Calculated properties

compound & system & method & remark & result \\
\hline
clean copper (111) surface & reaction C3H7Cl2Si* → C3H7* + Cl2Si* at a full inhibitor layer of trichloro(propyl)silane (bound by Si(nPr)Cl3 → SiC3H7Cl2* + Cl*; 2.0 per nm²), 1.48 nm² of surface per supercell & transition-state theory on r2SCAN+rVV10 & this method missed its lab check on layers' densities and losses; an unconfirmed saddle; the products may lie far above their lowest places; with estimated vibrations & log10 of the reverse rate constant in s⁻¹ (250 °C) 12.5 \\
OH/NH-covered β-Si$_{3}$N$_{4}$(0001), with 6.0 OH nm⁻² and 6.0 NH nm⁻² & reaction O-H* + HfCpCl3 → O-Hf(C5H5)Cl2* + HCl (HfCpCl3 = trichloro(cyclopentadienyl)hafnium), 1.50 nm² periodic slab, gas held at 10 Pa & transition-state theory on ωB97M-V//r2SCAN+rVV10 & r2SCAN+rVV10 missed its lab check on sticking probabilities; the slab has a lower form & log10 of the reverse rate constant in s⁻¹ (250 °C) 11.5; log10 of the reaction probability per collision (250 °C) -4.1 \\
a-HfO$_{2}$ (6.7 OH/nm²) & reaction O-H* + WCl5 → O-WCl4* + HCl, 1.19 nm² periodic slab, gas held at 10 Pa & transition-state theory on HSE06-D3(BJ)//r2SCAN+rVV10 & r2SCAN+rVV10 missed its lab check on sticking probabilities; a higher saddle may lie on the way; one patch of a glass that a learned potential made; other bonds change too; the saddle may be that of another motion; with estimated vibrations & log10 of the reverse rate constant in s⁻¹ (250 °C) 12.5; log10 of the reaction probability per collision (250 °C) 0.0 \\
bare Ru(0001) & reaction SiH2(NEt2)2 → SiH(NEt2)2* + H* (SiH2(NEt2)2 = bis(diethylamino)silane) at a full inhibitor layer of aniline (bound by aniline → C6H6N* + ½ H2; 1.9 per nm²), less one molecule per cell,, 1.57 nm² cell, gas at 10 Pa & transition-state theory on rev-vdW-DF2//r2SCAN+rVV10 & not checked against measurements; from a constrained structure, not a true saddle; with estimated vibrations & log10 of the reverse rate constant in s⁻¹ (250 °C) 11.0; log10 of the reaction probability per collision (250 °C) 0.0 \\
clean platinum (111) surface & reaction Mo(cht)(CO)3 → C10H7MoO3* + H* (by C-H scission; Mo(cht)(CO)3 = tricarbonyl(cycloheptatriene)molybdenum), 1.07 nm² periodic slab, gas held at 10 Pa & transition-state theory on optB88-vdW//r2SCAN+rVV10 & r2SCAN+rVV10 missed its lab check on sticking probabilities; a lower, reacted state exists; crowded by its periodic images; its electronic state is in doubt & log10 of the reverse rate constant in s⁻¹ (250 °C) 7.1; log10 of the reaction probability per collision (250 °C) 0.0 \\
a-SiO$_{2}$ (4.1 OH/nm²) after the reaction O-H* + Mo(NMe2)4 → O-Mo(NMe2)3* + HNMe2 & reaction Mo(NMe2)3* + H2 → MoH(NMe2)2* + HNMe2, 1.45 nm² periodic slab, gas held at 10 Pa & transition-state theory on rev-vdW-DF2//r2SCAN+rVV10 & not checked against measurements; a structure isn't fully relaxed; one patch of a glass that a learned potential made; the slab has a lower form & log10 of the reverse rate constant in s⁻¹ (250 °C) 8.6; Arrhenius activation energy of desorption of the gaseous product (250 °C) 0.51 eV; log10 of the rate constant of desorption of the gaseous product in s⁻¹ (250 °C) 13.0; log10 of the reaction probability per collision (250 °C) -11.9 \\
clean tungsten (110) surface & reaction [C4H7O]* + MoOCl4 → Cl* + [C4H7O]MoOCl3* at a full inhibitor layer of butanal (bound by butanal → C4H7O* + ½ H2; 4.0 per nm²), 1.48 nm² periodic slab, gas held at 10 Pa & transition-state theory on rev-vdW-DF2//r2SCAN+rVV10 & not checked against measurements; from a constrained structure, not a true saddle; the top may be a constrained point on the way into the layer; with estimated vibrations & log10 of the reverse rate constant in s⁻¹ (400 °C) 8.6 \\
clean TiN(100) & reaction Ru(EtCp)2 → C14H17Ru* + H* (by C-H scission, on the surface's metal atoms; Ru(EtCp)2 = bis(ethylcyclopentadienyl)ruthenium) at a full inhibitor layer of trimethoxy(propyl)silane (bound by Si(nPr)(OMe)3 → SiC5H13O2* + CH3O*; 1.7 per nm²), 1.78 nm² periodic slab, gas held at 10 Pa & transition-state theory on r2SCAN+rVV10 & not checked against measurements; from a constrained structure, not a true saddle; other bonds change too; with estimated vibrations & log10 of the reverse rate constant in s⁻¹ (250 °C) 12.7; log10 of the reaction probability per collision (250 °C) -18.2 \\
Cu$_{2}$O(100) with a bridging OH density of 5.6 nm⁻², as a model of the native oxide on Cu & reaction [C5H7O2]* + Hf(NMe2)4 → NMe2* + [C5H7O2]Hf(NMe2)3* (Hf(NMe2)4 = tetrakis(dimethylamido)hafnium) at a full inhibitor layer of acetylacetone (enol) (bound by Hacac + OH* → C5H7O2* + H2O; 2.8 per nm²), 1.43 nm² periodic slab, gas held at 10 Pa & transition-state theory on r2SCAN+rVV10 & not checked against measurements; a surface atom is drawn up, over an unknown barrier; from a constrained structure, not a true saddle; in the adsorbed product the ligand only bridges to the surface; with estimated vibrations & log10 of the reverse rate constant in s⁻¹ (250 °C) 0.5 \\
amorphous Al2O3 with 7.2 OH per nm² & reaction [C4H7O2]* + MoCl5 → Cl* + [C4H7O2]MoCl4* at a full inhibitor layer of butanoic acid (bound by nPrCOOH + OH* → C4H7O2* + H2O; 4.5 per nm²), 1.11 nm² cell, gas at 10 Pa & transition-state theory on HSE06-D3(BJ)//r2SCAN+rVV10 & not checked against measurements; from a constrained structure, not a true saddle; in the adsorbed product the ligand only bridges to the surface; one patch of a glass that a learned potential made; the constraint may raise the top; the slab has a lower form; with estimated vibrations & log10 of the reverse rate constant in s⁻¹ (400 °C) 5.1 \\
clean molybdenum (110) surface & reaction MoCl5 → MoCl4* + Cl* at a full inhibitor layer of methanethiol (bound by MeSH → CH3S* + ½ H2; 7.8 per nm²), less one molecule per cell,, 1.54 nm² periodic slab, gas held at 10 Pa & transition-state theory on optB88-vdW//r2SCAN+rVV10 & not checked against measurements; each molecule is taken to wait as the bound ion; from a constrained structure, not a true saddle; the inhibitors move aside, over an unknown barrier; with estimated vibrations & log10 of the reverse rate constant in s⁻¹ (400 °C) 11.1 \\
hydroxylated ZrO$_{2}$($\bar{1}$11) in the monoclinic phase, with 4.5 bridging OH/nm² & reaction MoCl5 → MoCl4* + Cl* at a full inhibitor layer of trimethoxy(propyl)silane (bound by Si(nPr)(OMe)3 + H* → SiC5H13O2* + CH4O; 2.3 per nm²), 1.33 nm² periodic slab, gas held at 10 Pa & transition-state theory on HSE06-D3(BJ)//r2SCAN+rVV10 & not checked against measurements; a higher saddle may lie on the way; a surface atom is drawn up, over an unknown barrier; from a constrained structure, not a true saddle; other bonds change too; with estimated vibrations & log10 of the reverse rate constant in s⁻¹ (400 °C) -4.4 \\
bare Pnma-NiSi(010) (b < a, c) & reaction RuO4 → RuO3* + O*, 1.13 nm² periodic slab, gas held at 10 Pa & transition-state theory on optB88-vdW//r2SCAN+rVV10 & r2SCAN+rVV10 missed its lab check on sticking probabilities; a higher saddle may lie on the way; a structure isn't fully relaxed; other bonds change too; the slab has a lower form & log10 of the reverse rate constant in s⁻¹ (250 °C) -0.7; log10 of the reaction probability per collision (250 °C) 0.0 \\
a-Ta$_{2}$O$_{5}$ (4.7 OH/nm²) & reaction O-H* + HfCp(OMe)3 → O-Hf(C5H5)(OMe)2* + MeOH (HfCp(OMe)3 = (cyclopentadienyl)trimethoxohafnium), 1.27 nm² periodic slab, gas held at 10 Pa & transition-state theory on HSE06-D3(BJ)//r2SCAN+rVV10 & r2SCAN+rVV10 missed its lab check on sticking probabilities; one patch of a glass that a learned potential made; the slab has a lower form; with estimated vibrations & log10 of the reverse rate constant in s⁻¹ (250 °C) 9.6; log10 of the reaction probability per collision (250 °C) 0.0 \\
clean cobalt (0001) surface & reaction [C2H5O]* + HfCl4 → Cl* + [C2H5O]HfCl3 at a full inhibitor layer of ethanol (bound by EtOH → C2H5O* + ½ H2; 5.4 per nm²), less one molecule per cell,, 1.47 nm² periodic slab, gas held at 10 Pa & transition-state theory on r2SCAN+rVV10 & not checked against measurements; from a constrained structure, not a true saddle; other bonds change too; the reference layer relaxed to a lower form; the top may be a constrained point on the way into the layer; with estimated vibrations & log10 of the reverse rate constant in s⁻¹ (250 °C) -4.0 \\